formula & symmetry & theory & HSE06+SOC band gap [eV] & E_inv (HSE06, negative for inverted bands) [eV] \\
\hline
tetragonal Ga2SnTe & I-42d & HSE06 with spin-orbit coupling & 0.51 & 0.51 \\